crystal; space group; method; calculated minimum direct energy gap [eV]
Cu3AgCd2Si2O4Te4; C2; hybrid DFT (HSE06); 1.774